When a complex of substitutional Ga and a Si self-interstitial in diamond cubic silicon [Fd3̄m, #227] is calculated with HSE06 hybrid DFT (remark: Ga_Si–Si_i(+1) has rearranged away from the named sites), the binding energy for (Ga_Si–Siᵢ)⁺¹ formed from Ga_Si⁻¹ + Siᵢ⁺² (positive = bound) is 1.76 eV.